DFT results

Task: estimate the RPBE result for diffusion of the pair of substitutional P and a vacancy on Si sites along the (131) twin boundary in C54 TiSi2 (with a the shortest axis and c the longest) (remark: not checked against measurements).
Answer: migration barrier (along [10-1]) 1.68 eV, migration barrier (in the plane, perpendicular to [10-1]) 1.68 eV, migration barrier in the easiest direction minus the bulk's 1.08 eV and migration barrier in the easiest direction minus the bulk's, plus the segregation energy -0.17 eV

Task: estimate the r2SCAN result for Sc migration by the vacancy mechanism in PtAl2 (Fm-3m) (on Al's site, paired with a vacancy of Al) (remark: not checked against measurements; activation energies built on it missed their lab check).
Answer: migration barrier (in all three dimensions) 1.02 eV and top of the highest hop in which the guest moves (above the lowest guest-vacancy pair) 0.45 eV

Task: estimate the PBEsol on r2SCAN geometries result for rhodium diffusing by the vacancy mechanism in niobium nitride (P-6m2, #187) (on Nb's site, paired with a vacancy of Nb) (remark: not checked against measurements; activation energies built on it missed their lab check).
Answer: migration barrier (within the (001) plane) 3.11 eV, upper bound on the migration barrier (in all three dimensions) 3.75 eV and top of the highest hop in which the guest moves (above the lowest guest-vacancy pair) 2.86 eV

Task: estimate the PBEsol result for diffusion of the pair of substitutional Cu and a vacancy on Ni sites along the Σ5 (210)[001] symmetric tilt grain boundary in CsCl-type NiAl (remark: not checked against measurements; a lower path may exist).
Answer: migration barrier (along [001]) 1.76 eV, migration barrier (along [1-20]) 2.18 eV, migration barrier in the easiest direction minus the bulk's -0.91 eV and migration barrier in the easiest direction minus the bulk's, plus the segregation energy -1.22 eV

Task: estimate the PBEsol on r2SCAN geometries result for hafnium diffusing by the vacancy mechanism in Ni2Al3 (P-3m1, #164) (starting from Hf on Ni's site and a vacancy of Ni, whose lowest pair has Hf moved to Al's site) (remark: not checked against measurements; an upper bound; activation energies built on it missed their lab check).
Answer: migration barrier (within the (001) plane) 2.25 eV, upper bound on the migration barrier (in all three dimensions) 2.44 eV and top of the highest hop in which the guest moves (above the lowest guest-vacancy pair) 1.57 eV

Task: estimate the HSE06 result for diffusion of the Ti_Al-Vac_Al complex in aluminum arsenide (path: the lowest for long-range travel, charge -2) (remark: not checked against measurements).
Answer: migration barrier 1.68 eV, migration volume (positive if pressure raises the barrier) -4.0 Å³, slope of the migration barrier with tensile biaxial strain in the (001) plane (minimum over orientations) -16 meV/%, slope of the migration barrier with tensile biaxial strain in the (001) plane (maximum over orientations) 91 meV/%, slope of the migration barrier with tensile strain under uniaxial stress along [110] (minimum over orientations) -24 meV/% and slope of the migration barrier with tensile strain under uniaxial stress along [110] (maximum over orientations) 68 meV/%

Q: What does optB86b-vdW on r2SCAN geometries give for Pt migration by the interstitial mechanism in MoC (P-6m2) (remark: not checked against measurements)?
A: The migration barrier (within the (001) plane) is 1.71 eV, the migration barrier (in all three dimensions) is 3.25 eV, the solution energy at the highest saddle (against bulk Pt) is 11.41 eV, the energy of the true interstitial above the lowest form, where it takes a host atom's site is 1.28 eV and the migration barrier as a true interstitial, never resting on a host atom's site is 2.30 eV.

Q: What does optB86b-vdW on r2SCAN geometries give for hafnium diffusing by the vacancy mechanism in cobalt disilicide (Fm-3m, #225) (starting from Hf on Co's site and a vacancy of Co, whose lowest pair has Hf moved to Si's site) (remark: not checked against measurements; a structure wasn't relaxed in its final electronic state; an upper bound; activation energies built on it missed their lab check)?
A: The migration barrier (in all three dimensions) is 2.77 eV and the top of the highest hop in which the guest moves (above the lowest guest-vacancy pair) is 1.93 eV.

Task: estimate the r2SCAN result for Fe_i diffusion in dinickel silicide (Pnma, #62) (axes b < a < c) (remark: not checked against measurements).
Answer: migration barrier (along [010]) 0.68 eV, migration barrier (within the (001) plane) 0.69 eV, migration barrier (in all three dimensions) 0.73 eV, solution energy at the highest saddle (against bulk Fe) 4.42 eV, energy of the true interstitial above the lowest form, where it takes a host atom's site 0.29 eV and migration barrier as a true interstitial, never resting on a host atom's site 1.09 eV

Q: What does HSE06 give for Ti_i diffusion in α-quartz germanium dioxide (path: the lowest for long-range travel along one line, charge +4) (remark: not checked against measurements)?
A: The migration barrier is 1.11 eV.

Task: estimate the r2SCAN result for Mg migration by the vacancy mechanism in V2N (P-31m) (on V's site, paired with a vacancy of V) (remark: not checked against measurements; activation energies built on it missed their lab check).
Answer: migration barrier (within the (001) plane) 2.74 eV, upper bound on the migration barrier (in all three dimensions) 2.76 eV and top of the highest hop in which the guest moves (above the lowest guest-vacancy pair) 1.46 eV

Task: estimate the PBEsol on r2SCAN geometries result for gallium diffusing by the vacancy mechanism in ScAl (Pm-3m, #221) (starting from Ga on Sc's site and a vacancy of Sc, whose lowest pair has Ga moved to Al's site) (remark: not checked against measurements; the whole cell distorts, so it may depend on the cell's size; an upper bound; activation energies built on it missed their lab check).
Answer: migration barrier (in all three dimensions) 1.40 eV and top of the highest hop in which the guest moves (above the lowest guest-vacancy pair) 1.09 eV